First-principles data

According to r²SCAN, NdYN2 [Pna21] has a density of 5.83 g/cm³ and an energy above competing phases of 105 meV/atom.

According to r²SCAN, Ti9Pt7N2 [No. 221] has a density of 11.72 g/cm³, an energy above competing phases of 108 meV/atom, a cohesive energy of 6.19 eV/atom and a states at Fermi level of 0.61 per eV per atom.

At the r2SCAN+U+rVV10 level, Cu(NO3)2 (copper(II) nitrate) [No. 88] shows a density of 2.37 g/cm³ and an energy above competing phases of 41 meV/atom.

According to r²SCAN, HfS (hafnium monosulfide) [No. 225] has a density of 10.25 g/cm³, an energy above competing phases of 445 meV/atom, a cohesive energy of 5.90 eV/atom and a states at Fermi level of 0.58 per eV per atom.

At the r²SCAN level, Ca3CdO4 [No. 12] shows a density of 4.55 g/cm³, an energy above competing phases of 0 meV/atom and a cohesive energy of 5.08 eV/atom.

According to r2SCAN+U, LiNbO3-type lead nickelate has a density of 8.81 g/cm³ and an energy above competing phases of -19 meV/atom.

At the r2SCAN+U level, Y6CoV5O24 [No. 22] shows a density of 4.27 g/cm³.

According to r²SCAN, La2BiSb [No. 123] has a density of 6.99 g/cm³, an energy above competing phases of 3 meV/atom, a cohesive energy of 4.59 eV/atom and a states at Fermi level of 0.06 per eV per atom.

According to r2SCAN+U, SmAg7Mn7InF48 [P1] has a density of 4.55 g/cm³ and an energy above competing phases of 27 meV/atom.

At the r²SCAN level, CaCu2SnSe4 [No. 82] shows a density of 4.82 g/cm³, an energy above competing phases of 126 meV/atom and a cohesive energy of 3.63 eV/atom.

According to r2SCAN+rVV10, RbIn4As3S2 [P-4m2] has a density of 4.93 g/cm³, an energy above competing phases of 44 meV/atom and a cohesive energy of 3.32 eV/atom.

According to r²SCAN, CrNi14Si [No. 47] has a density of 8.75 g/cm³, an energy above competing phases of 48 meV/atom, a cohesive energy of 4.64 eV/atom and a states at Fermi level of 1.07 per eV per atom.